Computed values

crystal; symmetry; method; cell volume per atom [Å3/atom]
I-Cu2WSe4; -; r²SCAN; 24.8
Mn6Sb2S9; P-31m; r2SCAN+rVV10; 19.4